Calculated properties

At the r2SCAN with a full core hole level, an O atom (neighbours Ga at 1.80 Å (which has 4 O), In at 2.18 Å (6 O), In at 2.19 Å (6 O)) in amorphous In-Ga-Zn-O (In:Ga:Zn = 5:1:3) (defect-free, melt-quenched sample 6, broadened by 1 eV, energy scale aligned to the experimental peak of ZnO) (remark: such values missed their lab check; a learned potential made the glass) shows an E_onset (O K-edge, σ = 0.25 Mb) of 531.78 eV, a centroid energy of the O K-edge absorption spectrum between 528 and 548 eV of 538.06 eV, an energy of the 1st of 3 peaks in the oxygen K-edge X-ray absorption spectrum of 534.3 eV, an O K-edge XAS peak position (peak 2 of 3) of 537.7 eV and an energy of the 3rd of 3 absorption maxima at the oxygen K edge of 543.9 eV.

According to r2SCAN+rVV10, the band of the wag of NH2 bonded to Si (4 modes per cell) at the reacting site before the step N-H* + MoO2Cl2 → N-MoO2Cl* + HCl on 2×1-reconstructed (100) face of silicon with each row consisting of identically oriented NH₂–Si–Si–H dimers (cell area 1.2 nm²) (remark: not checked against measurements) has an infrared band strength per cell for out-of-plane polarisation of 200 km/mol.

According to optB86b-vdW, a vertically stacked bilayer of ZrSSe over PtSe₂ (ZrSSe ordered Se-Zr-S from below) in AbC AbC stacking (stacking listed bottom to top, anions in uppercase, layers strained to a common in-plane lattice constant) (remark: not checked against measurements) has an electrostatic potential jump from the vacuum below to the vacuum above of -3.1 mV, an interlayer shear mode (SM) frequency for rigid layers of 21.3 1/cm and a rigid-layer compressional mode frequency of 31.2 1/cm.

At the HSE06 ΔSCF on r2SCAN+rVV10 geometries level, an O atom (bonded to C, and to In of the surface) of intact adsorbed HCOOH on clean InP(110) surface (surface coverage 0.68 nm⁻²) (remark: its lab check passed, but had no case like this; less sure, as electrons probably drifted into a level that the hole pulls down) shows an EB(O 1s) (adsorbate-free surface E_vac = 0, calibrated to one experimental line) of 537.67 eV.

According to optB88-vdW//rev-vdW-DF2, the reaction HCHO* → HCO* + H* on Ir(111) precovered with 3.1 acac per nm² (1.61 nm² cell, acac: acetylacetonate) (remark: the same calculation in rev-vdW-DF2 missed its lab check on clean surfaces' barriers; the layer has a lower arrangement that the search missed; the layer rearranges into a higher form than its reference, and a lower one may exist; the search may have missed a lower arrangement of the layer; the saddle is mainly another motion than the bond's breaking; the clean surface's cell may differ in width; the clean surface's value is doubtful) has a ΔEa,app (covered − clean), with gas-phase reference states of 0.20 eV.

According to r2SCAN on r2SCAN+rVV10 geometries, a surface Al atom (bonded to 5 Al, and to O and N of the adsorbate; 0.4 Å above the adsorbate-free surface's top heavy atom) beside intact adsorbed N2O on bare Al(111) (coverage 0.91 per nm²) (remark: at best metastable, as a reacted form is lower) has a Bader charge on Al in the ground state of 1.07 e and a QTAIM charge of Al in the presence of the core hole, including the hole's charge of 0.03 e.

At the r2SCAN+rVV10 on r2SCAN geometries level, interstitial Rh in amorphous AlN (net charge +1, Fermi energy at midgap, cell average over ground-state sites) (remark: not checked against measurements; a learned potential made the glass; the glass settled further in some cells) shows a formation energy in the Rh-rich limit (bulk Rh reference) of 2.02 eV and a formation energy with μ_Rh set to the energy of an isolated Rh atom of -3.77 eV.

At the rev-vdW-DF2 level, the reaction Sc(MeCp)3* → Sc(MeCp)2* + (MeCp)* on Al/Sc-terminated Al3Sc(111) precovered with 3.4 C2H5 per nm² (2.03 nm² cell) (remark: this method missed its lab check on clean surfaces' barriers; the surface itself rearranges; the layer rearranges into a higher form than its reference, and a lower one may exist; the barrier may be too high, as the path starts above the reactants' lowest state; only an estimate, as no saddle converged) shows a transition-state energy relative to the adsorbed reactant of 1.34 eV.

At the r2SCAN meta-GGA level, an O atom (bonded to 3 In and 1 Zn; 3.20 Å from the defect) at an O vacancy with one H 2.5 Å away (charge -1; as H on metal; the missing O was bonded to 1 In and 3 Zn; the metals nearest to the vacant site are In at 1.6 Å, Zn at 1.8 Å, Zn at 1.8 Å, Zn at 2.1 Å and In at 3.4 Å) in amorphous oxide of In and Zn in the atomic ratio 1:2 (remark: not checked against measurements; a learned potential made the glass; it may ionize in a larger cell; metals trap two of the electrons, and in HSE06 such forms are almost never as stable as charge +1; without the cell's charged background, about 0.2 eV higher per unit of positive charge; with the core hole its sign may differ) shows an initial-state oxygen 1s core-electron binding energy minus its mean value in the film without defects of -0.05 eV and an initial-state oxygen 1s core-electron binding energy minus that of the same atom without the defect of -0.28 eV.

At the r2SCAN meta-GGA level, an unsupported nanowire of diameter 0.79 nm with its axis along [101̄0], made of Al₃Ir (P6₃/mmc) (24 atoms per unit cell, composition Al₁₈Ir₆) (remark: this method missed its lab check on elements' work functions) shows a work function Φ of 4.43 eV.

According to r2SCAN meta-GGA, an O atom (bonded to 2 In and 1 Ga; 2.58 Å from the defect) at an O vacancy holding two H (charge 0; as two H on metals; the missing O was bonded to 3 In and 1 Ga; nearest metals Ga at 2.1 Å, In at 2.2 Å, In at 2.2 Å, In at 2.3 Å and In at 3.6 Å) in amorphous oxide of In and Ga in the atomic ratio 3:1 (remark: not checked against measurements; a learned potential made the glass; with the core hole its sign may differ) has an initial-state oxygen 1s core-electron binding energy minus its mean value in the film without defects of -0.40 eV and an initial-state oxygen 1s core-electron binding energy minus that of the same atom without the defect of 0.05 eV.

At the transition-state theory with Eckart tunneling on r2SCAN-D4//ωB97X-D3(BJ) level, the gas-phase ligand exchange TaH2(CH3)Cl2 + SiH4 → TaH3Cl2 + SiH3CH3 (remark: not checked against measurements) shows a log10 of the high-pressure-limit rate constant (cm³ molecule⁻¹ s⁻¹) at 100 °C of -26.8, a log10 of the high-pressure-limit rate constant (cm³ molecule⁻¹ s⁻¹) at 200 °C of -24.1, a log10 of the high-pressure-limit rate constant (cm³ molecule⁻¹ s⁻¹) at 300 °C of -22.3 and a log10 of the high-pressure-limit rate constant (cm³ molecule⁻¹ s⁻¹) at 400 °C of -21.0.

At the r2SCAN+rVV10 level, a wurtzite Al₀.₆₇Sc₀.₃₃N(0001) capacitor with short-circuited Pt(111) electrodes (8 cation planes thick, ordered alloy with zigzag chains of the rarer cation, fcc Pt strained to fit the film, abrupt single-domain model, polarized from bottom to top, with one N vacancy in the layer of cation plane 5 from the bottom, one per 55 Å², neutral cell, planes counted from the interface that the polarization points away from) (remark: not checked against measurements) shows an average atoms-in-molecules (AIM) charge per cation in cation layer 1 of 2.23 e, an average atoms-in-molecules (AIM) charge per cation in cation layer 2 of 2.23 e, an average atoms-in-molecules (AIM) charge per cation in cation layer 3 of 2.23 e, an average atoms-in-molecules (AIM) charge per cation in cation layer 4 of 2.13 e, an average atoms-in-molecules (AIM) charge per cation in cation layer 5 of 2.06 e and an average atoms-in-molecules (AIM) charge per cation in cation layer 6 of 2.23 e.

At the level of a mean-field microkinetic model on optB88-vdW//rev-vdW-DF2 (worse than guessing on published processes), Ni₂Al₃ thermal ALD with sequential Ni(Cp)2 and Al(C₂H₅)₃ pulses on Al-terminated Ni₂Al₃(101̄1) (doses: 10 Pa for 2 s then 100 Pa for 10 s, with 5 s purges) (remark: this model missed its lab check; the model has no sink for the precursor's carbon, so any that stays limits growth; the cycles deposit an excess of the co-reactant's metal, with solid Al4C3 favoured; the co-reactant alone keeps depositing its own metal; not yet steady) shows a net Al deposition per ALD cycle at 200 °C of 4.3 atoms/nm² and a net Ni deposition per ALD cycle at 200 °C of 0.054 atoms/nm².

At the HISS level, the vacancy–In complex (v_Ga–In_Ga) in GaN (spin state with total moment 2 μB for defect charge -1 and 1 μB for defect charge -2, metastable form of the defect at charge -2) shows a mass-weighted lattice relaxation ΔQ between the -1 and -2 charge states of 1.73 amu^½ Å and a largest shift in atomic position between the relaxed -1 and -2 charge states of 0.11 angstrom.

At the r2SCAN+rVV10//rev-vdW-DF2 level, N2H4 adsorbed on Ru(10-15) precovered with 8.9 O per nm² (1.35 nm² cell) (remark: the same calculation in rev-vdW-DF2 missed its lab check on clean surfaces; the layer rearranges into a higher form than its reference, and a lower one may exist; the search may have missed a lower arrangement of the layer) shows an adsorption energy E_ads (negative = bound) of -2.40 eV and a change in adsorption energy relative to the clean surface (positive = weaker binding) of -0.16 eV.

At the ωB97X-D3(BJ) level, the transition state of the gas-phase protolysis MoHCp2(OH) + H2O → MoCp2(OH)2 + H2 (reaction path with spin multiplicity 1) shows an absolute value of the imaginary frequency of 1166 1/cm, a d(Mo–H) of the additional bond between the reactants of 1.89 angstrom, a Mo–H Mayer BO (additional inter-reactant bond) of 0.23 and a Hirshfeld partial charge summed over the first reactant's atoms of 0.08 e.

At the PBE0-D3(BJ)/SMD//B3LYP-D4 with no outer waters and a literature proton hydration energy level, H⁺ release from aqueous [Zn(C₂H₇O₇P₂)(H₂O)₄]⁺ to form dissolved [Zn(C₂H₆O₇P₂)(H₂O)₄] (ligand, in any protonation state: 1-hydroxyethane-1,1-diphosphonate) (remark: the same calculation in ωB97M-V/SMD missed its lab check; the method's mean absolute error on like measurements is 4.1 log units) shows a −log₁₀ Ka (T = 25 °C) of -1.7.

According to r2SCAN meta-GGA, the O–B complex (O_As–B_Ga) in GaAs (charge +1, Cs symmetry, atom: the defect's B, with 1 O and 2 As as neighbours) (remark: the structure may be metastable in r2SCAN) has an on-site force constant along the stiffest axis (all other atoms fixed) of 42.9 eV/Å², a second-largest eigenvalue of the single-atom Hessian (all other atoms frozen) of 9.89 eV/Å² and an on-site force constant along the softest direction (all other atoms fixed) of 5.34 eV/Å².

According to r2SCAN+rVV10//rev-vdW-DF2, atomic H adsorbed on Al/Rh-terminated RhAl(110) precovered with 13.8 H per nm² (1.01 nm² cell) (remark: the same calculation in rev-vdW-DF2 missed its lab check on clean surfaces) has a formation energy with H₂(g) as the reference state of -0.17 eV and a change in adsorption energy relative to the clean surface (positive = weaker binding) of 0.43 eV.

At the HSE06 hybrid DFT level, Ca incorporated on the Al sublattice (Ca_Al) in alpha-Al₂O₃ (charge +1, spin 1, about C1 symmetry, nucleus: Al with 6 O at 1.80 to 2.16 Å, 2.16 Å from the atom with the most spin) shows a ²⁷Al nuclear quadrupole coupling constant (NQCC) of -6.46 MHz, an asymmetry of the EFG tensor of 0.76, a local spin population from Voronoi analysis of -0.007 electrons, an atomic s spin population ρs (PAW sphere) of -0.003 electrons, an atomic p spin population ρp (PAW sphere) of -0.004 electrons and an integrated d spin density inside the atomic PAW sphere of -0.001 electrons.

According to r2SCAN molecular dynamics, one impact of a neutral 15 eV He atom on bare W(100) (incident along the normal, on a line that passes 1.86 Å from W at the top and 1.91 Å from W at the top, slab at 0 K, at the moment of the greatest force on the projectile) (remark: one trajectory, not a mean) has a F_net on the projectile of 40.7 eV/Å, a projectile distance to the closest tungsten atom of 1.17 angstrom, a projectile depth below the topmost host atom (negative if above) of 1.39 angstrom and an instantaneous projectile kinetic energy of 0.89 eV.

At the r2SCAN+rVV10 level, a freestanding HfO₂ membrane with (112) faces and 8 cation layers, derived from the tetragonal P42/nmc polymorph (hkl for a 3.6 × 3.6 × 5.2 Å cell, ε_biax = +3%, bare) (remark: not checked against measurements; it may have no barrier to the lower form; only metastable; the k-mesh can miss a band edge) shows an EA (bulk band edge, mean of both faces) of 1.29 eV.

According to HSE06 on r2SCAN geometries, crystalline SiGe (F-43m) containing 6.25 Cd_Si impurities per hundred Si sites (1.5×10²¹ cm⁻³) (ordered alloy, periodic dopants in charge state q = 0, undoped lattice parameters from r2SCAN, w/o SOC) (remark: not checked against measurements) has a calculated intrinsic band gap of the host material of 1.091 eV.